Compound  Symmetry  Theory  net magnetic moment μ [μB/atom]
TlIn2(BO3)3  P-3c1, trigonal  r²SCAN+rVV10  0.0